## tetragonal Pd₄Te in No. 114
r2SCAN meta-GGA results
imaginary dielectric function ε2 (interband only) at 0.5 eV: 77
imaginary dielectric function ε2 (interband only) at 0.75 eV: 52
imaginary dielectric function ε2 (interband only) at 1 eV: 41
imaginary dielectric function ε2 (interband only) at 1.25 eV: 31
imaginary dielectric function ε2 (interband only) at 1.5 eV: 22
imaginary dielectric function ε2 (interband only) at 2 eV: 16

## trigonal TaNbInC in No. 164
r2SCAN meta-GGA results
In 5p orbital occupancy per atom: 2.2
In 5p-band center vs. EF (occupied states): -3.58 eV
C 2p orbital occupancy per atom: 3.2
C 2p-band center vs. EF (occupied states): -5.06 eV